Computed values

## bare Si(100), with buckled dimers (p(2×2)), C atom (bonded to 3 H and O; one of 4 alike) of intact adsorbed Ti(OMe)4, coverage 0.85 per nm²
HSE06 ΔSCF on r²SCAN+rVV10 geometries results
remark: not checked against measurements; less sure, as electrons probably drifted into a level that the hole pulls down
core-level C 1s binding-energy shift (relative to C bonded to 3 H and O in gaseous Ti(OMe)4): -0.08 eV